Computed values

AlPt4Fe3 (No. 47) was studied in r²SCAN, where its shear modulus μ equals 81 GPa and its Young's modulus (Y) equals 216 GPa.
MoZrO5(130) surface (No. 15) was studied in r²SCAN, where its E_surf equals 0.57 J/m2.
Within r²SCAN, Zn6RhCa2 (No. 164) is found to have a cell volume per atom of 17.9 Å³ per atom.
The (113) surface of Co8Ni3 (C2/m) was studied in r²SCAN, where its workfunction equals 4.99 eV.
Within r²SCAN, the (10-10) surface of DyIr6B4 (P6/mmm) is found to have a ΔE_O* (r2SCAN) of -0.83 eV, a ΔE_C* (r2SCAN) of 1.36 eV and a difference in adsorption energies (C minus O) at the r²SCAN level of 2.183 eV.
In experiments on Fe2O3 (hematite, R-3c), the shear modulus is 92.8 GPa (298 K) and the Young's modulus is 275 GPa. Fe2O3 (Ia-3) was studied in r2SCAN+U, where its shear modulus μ equals 83 GPa and its Young's modulus (Y) equals 219 GPa.
Measurements on Sb2AsS2 (C2/m) find a density of 5.21 g/cm³ (paakkonenite). Within r2SCAN+rVV10, Sb2AsS2 (No. 12) is found to have a ρ of 5.17 g/cm3, a formation energy with respect to competing phases of -9 meV/atom and a cohesion energy of 3.17 eV per atom.
The (11-21) surface of Cu2Si (P-62m) was studied in r²SCAN, where its ΔE_H* (r2SCAN) equals -0.18 eV, its r2SCAN Ead(CH3) equals 0.11 eV and its atomic hydrogen adsorption energy minus CH3 adsorption energy from the r²SCAN meta-GGA equals -0.29 eV.
Within r2SCAN+rVV10, Bi2RhCa (No. 63) is found to have a ρ of 8.67 g/cm3, a formation energy with respect to competing phases of 151 meV/atom, a cohesion energy of 3.72 eV per atom and a N(EF) of 0.40 per eV per atom.
cesium aluminate (No. 227) was studied in r²SCAN, where its donor level depth EC − ED (hydrogenic model) equals 63.31 meV, its donor Bohr radius equals 10.8 Å and its static permittivity εs in the screened Coulomb potential of a point charge equals 11.3.
Au12Pd5Ba2 (No. 166) (compare: mixture) was studied in RPBE, where its volume V from the Hammer–Hansen–Nørskov functional (RPBE) equals 20.71 Å³ per atom and its formation energy computed using the RPBE functional equals -0.347 eV per atom.
MoSc(310) surface (No. 221) was studied in r²SCAN (remark: perhaps lowered by a distortion), where its E_surf equals 1.06 J/m2.
eta6-Sn4Cu5 was studied in r²SCAN, where its shear modulus μ equals 43 GPa and its Young's modulus (Y) equals 112 GPa.
Ir5Mo3 (No. 38) was studied in r²SCAN, where its total magnetic moment per atom equals 0.00 μB/atom.
Dy3Co2In2 (Cmmm) was studied in r²SCAN, where its cell volume per atom equals 22.4 Å³ per atom.
InSr2Ge (No. 11) was studied in r²SCAN, where its ρ equals 4.62 g/cm3, its formation energy with respect to competing phases equals 15 meV/atom, its cohesion energy equals 3.11 eV per atom and its N(EF) equals 0.50 per eV per atom.